PBEsol+SOC run on Be8HfNb3 [#69] finished: E_form = -0.17 eV atom⁻¹